Calculated properties

With r²SCAN on r²SCAN+rVV10 geometries, we obtain for an N atom (in C6H18N3Zr; bonded to 2 C and Zr; one of 3 alike) of the adsorbed product of the step O-H* + Zr(NMe2)4 → O-Zr(NMe2)3* + HNMe2 on OH/H-terminated Ge(100)-(2×1) (one of each per dimer, all OH on the same side of the dimer row) (surface coverage 0.78 nm⁻²) (remark: the product may have lower forms) a Bader charge of N (ground state) of -1.31 e, a Bader charge of N (with the core hole, counting its charge) of -1.21 e, an adsorbate's gain of Bader electrons with the core hole (which overstates the charge transfer) of 0.15 and a range of the initial-state N 1s shifts over the like atoms (highest less lowest) of 0.09 eV.